Ti4IrNi3 (R-3m), -1.6% biaxial strain in the (0001) plane | r2SCAN | lattice constant a: 4.193 Å | lattice constant c: 21.40 Å | density: 8.557 g/cm³ | mean distance to the nearest neighbour: 2.534 Å | shortest distance from Ir to its first shell of neighbours: 2.617 Å | longest distance from Ir to its first shell of neighbours: 2.906 Å
Cd3Be2Te5 (Imm2) | PBEsol+D3(BJ) | hole mass (harmonic mean over directions): 0.234 m_e
Be2Si2P3As (Fmm2), P1 order with 67% unlike pairs | PBEsol | energy relative to the C2 order: 6.889 meV/atom
Zn4Pb3Se3Te4 (R3m) | PET-MAD-S 1.6 (machine-learned potential) (remark: without LO-TO splitting) | top optical phonon: 204 cm-1
C28H12F4N4O2S2 (P-1), at 1 GPa | HSE06+D3 (remark: doubtful) | mean electron mass: 1.83 m_e
La2Ni3MnGa4 (P-4m2) | PBEsol+DMFT | largest lasting moment of a d shell in the paramagnet: 3.276 μB | largest instantaneous moment of a d shell: 3.486 μB
MgBe2Zn3Te6 (P3m1) | SevenNet-l3i5 (machine-learned potential) | shear modulus (Hill average): 19.04 GPa | Young's modulus (Hill average): 49.76 GPa | elastic constant C11: 69.21 GPa | elastic constant C12: 34.90 GPa | elastic constant C13: 22.10 GPa | elastic constant C33: 89.41 GPa
Mn3Fe3Ga2 (Pmmm) | PBEsol | lattice constant a: 3.355 Å | lattice constant b: 3.696 Å | lattice constant c: 7.460 Å | density: 8.469 g/cm³ | mean distance to the nearest neighbour: 2.496 Å